With optB88-vdW on rev-vdW-DF2 geometries, we obtain for an ordered monolayer of the thiol C11H24OS (R-SH → RS* + ½ H2, R = 11-hydroxyundecyl) on bare Ni(111) (5.5 molecules per nm², 2 per cell) (remark: this kind of calculation missed its lab check; such changes were mostly too negative; noisy by about 0.05 eV) a WF shift vs. uncoated substrate of -1.96 eV.

Calculations on an ordered monolayer of the amine C10H6F17N (R-NH2 → RNH2*, R = 1H,1H,2H,2H-perfluorodecyl) on pristine (001) facet of monoclinic-phase ZrO2 (Γ = 3.73 molecules nm⁻², 1/cell) with BEEF-vdW on rev-vdW-DF2 geometries (remark: this kind of calculation missed its lab check; such changes were mostly too negative; the surface may rebuild to a lower form) yield a vacuum level shift ΔE_vac on coating, excluding band bending of -1.37 eV.